formula	symmetry	theory	remark	result
La4YTe5	I4/mmm	r²SCAN+rVV10	-	λ at the reflectance dip 480 nm; reflectance at the dip minimum 12 %
Ca3BiAs	Pmmn	HSE06	-	calculated Eg^dir 1.17 eV; calculated energy gap including spin-orbit interaction 0.90 eV; calculated minimum direct band gap with spin-orbit coupling 0.90 eV
Sn3CoFe2	Cmmm	r2SCAN	-	plasma frequency 5.18 eV; root-mean-square Fermi velocity 5.82 ×10⁵ m/s; ρ0λ product 12.3 ×10⁻¹⁶ Ω m²; lowest Drude plasma frequency 4.74 eV; highest plasma frequency ωp in any direction 5.65 eV; ρ × λ (best axis) 10.7 ×10⁻¹⁶ Ω m²
ScPd2Ga	P63/mmc	r2SCAN	-	unscreened Drude plasma frequency ħω_p 5.09 eV; minimum Drude plasma frequency over polarization directions 3.98 eV; lowest plasmon energy 12.40 eV; quasi-static Q_LSPR (−ε1/ε2) at 633 nm 0.13; absorptance averaged over the solar spectrum in the opaque limit 41 %; T_lum (film thickness 10 nm) 43 %
MgNaHSe	R-3m	r2SCAN	-	effective mass of conduction electrons within the a–b plane 0.51 m0; conduction-band effective mass along c 0.65 m0
Al6Ag2Cu	Immm	r2SCAN	-	calculated bandgap 0.0 eV
SrGe2	Pnma	r2SCAN	-	ratio of bulk modulus to shear modulus 1.64; speed of sound (longitudinal) 3.73 km s⁻¹; shear wave velocity 2.16 km s⁻¹; mean acoustic wave velocity 2.40 km s⁻¹; θD 238 K; minimal lattice thermal conductivity (k_min) 0.50 W/(m·K)
Cs3Ce2TbS6	C2/m	r²SCAN+rVV10 shifted to the HSE06 gap	4f levels left out	energy at which direct absorption first reaches 1 per micrometre 3.05 eV; calculated absorption onset energy minus bandgap 0.19 eV; energy at which direct absorption first reaches 10 per micrometre 5.22 eV; absorption coefficient at 589 nm from direct transitions 0.00 per μm; ideal solar cell efficiency η (thickness L = 0.5 μm, direct absorption) 3.9 %